Simulation summary

We ran HSE06 on r²SCAN geometries on heavily tellurium-doped 3C-SiC (F-43m, doping concentration 1.8×10²¹ cm⁻³, 3.7% C-site substitution) (periodic charge-neutral doping, pristine r2SCAN lattice constants, SOC not included) (remark: not checked against measurements) and found that its Fermi level position above the CBM (pristine host, same electron density, compensating jellium) is 1.115 eV.
We ran DFT (r2SCAN) on Si (Fd-3m) with Te on 1.56% of the Si sites (7.7×10²⁰ cm⁻³) (periodic array of neutral dopants, at the undoped r2SCAN lattice, no spin-orbit coupling) (remark: not checked against measurements; the band is ill-defined at some k-points) and found that its height of the Fermi level above the conduction band bottom is 0.318 eV.
When 4H-SiC (P63mc) with P on 1.56% of the Si sites (7.6×10²⁰ cm⁻³) (periodic array of neutral dopants, site beside 4 C (quasi-cubic), at the undoped r2SCAN lattice, site symmetry 3m, no spin-orbit coupling) is calculated with LAK on r²SCAN geometries (remark: not checked against measurements; another form is close in energy, and other methods may prefer it), the height of the Fermi level above the conduction band bottom is 0.264 eV.
When ZnO (space group P6_3mc) doped with 5.9×10²⁰ cm⁻³ of Ge replacing 1.39% of the Zn atoms (periodic charge-neutral doping, pristine r2SCAN lattice constants, SOC not included) is calculated with TASK on r²SCAN geometries (remark: not checked against measurements), the height of the Fermi level above the conduction band bottom is 1.160 eV.
When Ge:P (Fd-3m, [P] = 2.0×10²⁰ cm⁻³, 0.463% of Ge sites) (periodically doped with neutral impurities, r2SCAN cell parameters from before doping, excluding SOC, CB edge read at the L point) is calculated with LAK on r²SCAN geometries (remark: not checked against measurements; the sampled k-points may miss some valleys), the Fermi level position above the CBM (pristine host, same electron density, compensating jellium) is 0.194 eV.
When Ge:Sb (Fd-3m, [Sb] = 2.0×10²⁰ cm⁻³, 0.463% of Ge sites) (periodically doped with neutral impurities, r2SCAN cell parameters from before doping, excluding SOC, CB edge read at the L point) is calculated with TASK on r²SCAN geometries (remark: not checked against measurements), the E_F relative to the CB edge (undoped host, rigid bands, equal number of added electrons) is 0.199 eV and the rigid-band DOS at E_F of the host at the same n-type carrier concentration is 1.6e+21 per eV per cm³.
We ran TASK on r²SCAN geometries on crystalline InGaZnO4 (R3m) containing 7.7×10²⁰ cm⁻³ of substitutional Nb on 6.25% of the Ga positions (crystalline, separate Ga and Zn layers, periodic dopants (q = 0, site sym. m), undoped r2SCAN cell, w/o SOC) (remark: not checked against measurements; another form is close in energy, and other methods may prefer it) and found that its Fermi level position above the CBM (pristine host, same electron density, compensating jellium) is 0.925 eV.
We ran HSE06 on r²SCAN geometries on crystalline InGaZnO4 (R3m) at a substitutional Y doping level of 3.1×10²¹/cm³ (Zn-site fraction 25%) (layered Ga/Zn ordering, periodically repeated neutral impurities, r2SCAN lattice of the pure host crystal, spin-orbit coupling not included) (remark: not checked against measurements) and found that its Fermi level position above the CBM (pristine host, same electron density, compensating jellium) is 2.116 eV.
When Ge:Te (Fd-3m, [Te] = 8.1×10²⁰ cm⁻³, 1.85% of Ge sites) (periodically doped with neutral impurities, r2SCAN cell parameters from before doping, excluding SOC, CB edge read at the L point) is calculated with HSE06 on r²SCAN geometries (remark: not checked against measurements; the sampled k-points may miss some valleys), the Fermi level position above the CBM (pristine host, same electron density, compensating jellium) is 0.566 eV.
We ran HSE06 on r²SCAN geometries on GaN (space group P6_3mc) doped with 9.2×10²⁰ cm⁻³ of Te replacing 2.08% of the N atoms (periodic charge-neutral doping, pristine r2SCAN lattice constants, SOC not included) (remark: not checked against measurements) and found that its Fermi level position above the CBM (pristine host, same electron density, compensating jellium) is 1.187 eV.
When GaAs (F-43m) at a substitutional Se doping level of 8.1×10²⁰ cm⁻³ (As-site dopant fraction x = 3.7%) (periodic charge-neutral doping, pristine r2SCAN lattice constants, SOC not included) is calculated with HSE06 on r²SCAN geometries (remark: not checked against measurements), the E_F relative to the CB edge (undoped host, rigid bands, equal number of added electrons) is 0.765 eV and the rigid-band DOS at E_F of the host at the same n-type carrier concentration is 5.6e+21 per eV per cm³.
When Ti-doped β-Ga2O3 (C2/m, 2.5% of Ga sites substituted, 9.5×10²⁰ cm⁻³) (charge-neutral periodic doping, site bonded to 6 oxygen atoms, cell fixed to the undoped r2SCAN lattice, no spin-orbit interaction) is calculated with DFT (r2SCAN) (remark: not checked against measurements; dopant states pin the Fermi level, so the carrier count is an estimate), the E_F relative to the CB edge (undoped host, rigid bands, equal number of added electrons) is 0.337 eV and the rigid-band DOS at E_F of the host at the same n-type carrier concentration is 6.5e+20 per eV per cm³.